Computed values

thallium bismuth cadmium telluride TlBiCdTe3 (space group P21/m, No. 11) by r²SCAN+rVV10 → calculated Eg^dir 1.48 eV, calculated fundamental gap including spin–orbit effects 0.75 eV